First-principles data

Within DFT-r2SCAN, Hf2Ni2Ga in Cmmm is found to have an atomic volume of 15.9 Å3/atom.
rhombohedral PbPd(BO3)2 in No. 148 was studied in DFT-r2SCAN, where its electron eff. mass (ab plane) equals 2.4 m_0 and its electron effective mass along c equals 4.0 m_0.